Calculated properties

With PET-MAD-S 1.6 (machine-learned potential), we obtain for IrCuAl4 (I422) a highest zone-centre vibration of the computed cell of 354.2 cm⁻¹. With PET-MAD-S 1.6 (machine-learned potential), we obtain for ordered Mg0.75Zn0.25O (P-43m) a bulk modulus of 129 GPa. With GGA-PBEsol, we obtain for a (100) slab of NiCo2Si6 (Immm) (slab thickness = 5.7 Å) a surface energy of 1.91 J/m2. With optB88-vdW, we obtain for a thin (110)-oriented layer of CdTe (~14 Å thick) an ionization energy of 5.21 eV. Calculations on a (001) slab of ordered Zr0.4Ti0.6N (C2/m) (slab thickness = 9.8 Å) with GGA-PBEsol yield a surface energy of 2.15 J/m2. Calculations on a (100) slab of ordered PdGe0.5Si0.5 (Pmn21) (slab thickness = 6.9 Å) with GGA-PBEsol yield a mean distance to the nearest neighbour of 2.406 Å, a distance between the film's outermost nuclei of 5.144 Å and a shortest distance between two atoms of 2.339 Å. Calculations on N substituting for O in InCu3O2 (R-3m) (1 in 8) with MACE-MPA-0 (machine-learned potential) yield a substitution energy of 2.48 eV. Calculations on InAl5Y2N8 (R-3m) with GGA-PBE yield a mean electron effective mass of 0.43 m_e. Calculations on Ga3P2N (Cmc21) with MACE-MPA-0 (machine-learned potential) yield a transverse speed of sound in a polycrystal of 2.935 km/s and an elastic Debye temperature of 375.1 K. Calculations on ordered Cs0.5K0.5Br (P-3m1) with PET-OMat-S (machine-learned potential) yield a volume of 43.8 Å³/atom. With HSE06@PBE, we obtain for a (110) slab of ZB InP (slab thickness = 4.2 Å) an ionization energy of 5.81 eV. In the lab, it shows an ionisation energy of 5.69 eV (zincblende, (110) face, 300 K, photoemission). Calculations on zinc blende SnC (F-43m) with GGA-PBE yield a lattice constant a of 5.079 Å, a density of 6.628 g/cm³, a mean distance to the nearest neighbour of 2.199 Å and a shortest distance between two atoms other than H of 2.199 Å.